Calculations on Pd_{Ir} in CaZrIr4Si4 (space group P4/mmm, No. 123) (1/12 substitution) with BEEF-vdW (remark: doubtful: it includes the strain energy of another functional's geometry) yield a substitution energy E_sub of 0.63 eV. Calculations on CrCo3Rh5 (space group Imm2, No. 44) with GGA-PBEsol (remark: doubtful) yield a net magnetic moment μ of 0.34 μB per atom. Calculations on Br_{S} (site 2 of 4) in Hf3SnS4Se4 (space group P3m1, No. 156) (1/12 substitution) with r2SCAN+D3(BJ) (remark: doubtful: the moment doesn't fit the electron count, so bands are partly filled on this k-mesh) yield a total spin moment per cell of 0.560 μB and a maximum local spin moment of 0.099 μB. Calculations on Sb_{Al} (site 1 of 3) in ZrGa2-type TiAl2 (1/24 substitution) with HSE yield an electronic DOS in a window of about ±0.4 eV centered on the Fermi energy of 0.328 states/eV per atom.